DFT results

According to GGA-PBEsol, Au₃InSb₂ (Cmcm) has a formation energy of -0.12 eV per atom.

According to r2SCAN meta-GGA, Sc₃Ag₂Si₄ (C2/m) has a formation energy of -0.51 eV per atom.

At the r2SCAN meta-GGA level, Ti₂Al₃Ru₃ (R3̄m) shows a formation energy of -0.44 eV per atom.

According to DFT-LDA, Pb₃Cd₂Te₅ (R3̄m) (remark: doubtful: it includes the strain energy of another functional's geometry) has a formation energy of -0.30 eV per atom.

According to r2SCAN meta-GGA, PbZn2O3 (Immm) has a formation energy of -1.35 eV per atom.

According to HSE06+D3(BJ), As3SeS2Cl3 (P1) (P1 order with 33% unlike pairs) (remark: doubtful: it includes the strain energy of another functional's geometry) has a formation energy of -0.30 eV per atom.

According to DFT-LDA, Co₂Ag₃Cu₂ (C2/m) (remark: doubtful: it includes the strain energy of another functional's geometry) has a formation energy of 0.33 eV per atom.

At the rev-vdW-DF2 level, W₂VSnSe₈ (P3m1) shows a formation energy of -0.32 eV per atom.

At the rev-vdW-DF2 level, Co₄STe₃ (P4mm) shows a formation energy of -0.20 eV per atom.

At the SevenNet-l3i5 (machine-learned potential) level, ZrNH (P4222) shows a formation energy of -0.80 eV per atom.

At the GGA-PBEsol level, NaIn₃As₂S₂ (P4̄m2) shows a formation energy of -0.51 eV per atom.

At the PET-OMat-S (machine-learned potential) level, Ni2AuCuIn8 (P422) shows a formation energy of -0.10 eV per atom.

According to GGA-PBEsol, RuPt₈ (I4/mmm) has a formation energy of 0.02 eV per atom.

At the r2SCAN+rVV10 level, AsSb (Fm3̄m) shows a formation energy of 0.06 eV per atom.

According to optPBE-vdW, MgNi₅ (Cmmm) (remark: doubtful: it includes the strain energy of another functional's geometry) has a formation energy of -0.05 eV per atom.

According to RPA@PBEsol, CrNiSn (F-43m) (remark: not the ground state; doubtful: it includes the strain energy of another functional's geometry) has a formation energy of 0.07 eV per atom.